DFT results

DFT-HSE06 predicts that S substituting for O (site 2 of 5) in Y2VO5 (C2/c) (1 in 20) has a computed widest gap near the Fermi level of 2.495 eV, a computed gap between filled and empty levels of 2.495 eV, a net spin moment of the cell of 4 μB and a largest spin moment on one atom of 0.769 μB.

DFT-r2SCAN gives an In_Sn center in ordered ZnSn0.5Ge0.5As2 (I-4) (sublattice concentration 1/5) a computed widest gap near the Fermi level of 0.492 eV and a computed gap between filled and empty levels of 0.000 eV.

TASK predicts that NbW2ReSe8 (Imm2) has a computed widest gap near the Fermi level of 0.879 eV and a computed gap between filled and empty levels of 0.879 eV.

DD-r2SCANH gives a neutral S vacancy (site 1 of 3) in BeLa3CrS7 (P63) (24-atom cell) (remark: not the ground state) a computed widest gap near the Fermi level of 1.226 eV, a computed gap between filled and empty levels of 0.596 eV, a net spin moment of the cell of 8 μB and a largest spin moment on one atom of 3.667 μB.

DD-r2SCANH gives thortveitite-type In2Ge2O7 a computed widest gap near the Fermi level of 5.166 eV and a computed gap between filled and empty levels of 5.166 eV. When In2Ge2O7 (C2/m) is measured, the band gap is 4.43 eV.

HSE06+D3(BJ) predicts that a V_Cl (q = 0) center (1-fold site) in TaCl3Br (Immm) (supercell of 30 atoms) has a computed widest gap near the Fermi level of 1.286 eV, a computed gap between filled and empty levels of 0.866 eV, a net spin moment of the cell of 1 μB and a largest spin moment on one atom of 0.357 μB.

DFT-HSE06 predicts that a neutral S interstitial in Pb3SnSSe3 (Pmm2) (32-atom cell) has a computed widest gap near the Fermi level of 0.651 eV and a computed gap between filled and empty levels of 0.651 eV.

B3PW91 gives MgCd2Zn2O5 (Cm) a computed widest gap near the Fermi level of 2.220 eV and a computed gap between filled and empty levels of 2.220 eV.